DFT results

compound	symmetry	system	method	result
rhombohedral Sb2Te3	R-3m	Zn_i defect	r²SCAN+rVV10	d_min(Zn–Te), q = +2 2.56 angstrom
hexagonal MoTe2	-	Zn_i defect	DFT-HSE06	d_min(Zn–Te), q = +2 2.76 angstrom; d_min(Zn–Te), q = +1 2.77 angstrom; d_min(Zn–Te), q = 0 2.78 angstrom